DFT results

hydroxylated monoclinic (-111) HfO2 with surface densities of 2.3 × 10¹⁴ cm⁻² terminal OH, 2.3 × 10¹⁴ cm⁻² bridging OH and 2.3 × 10¹⁴ cm⁻² H2O, surface Hf atom (bonded to 6 O, and to Cl of the adsorbate; 2.0 Å below the adsorbate-free surface's top heavy atom) beside intact adsorbed HfCl4, areal coverage of 0.76 per square nanometer by r2SCAN+rVV10 (remark: a bond of the surface opens) → length of the shortest hafnium–oxygen bond 1.99 angstrom, longest Hf–O bond 2.46 angstrom, r(Hf_surf–Cl_ads) 2.69 angstrom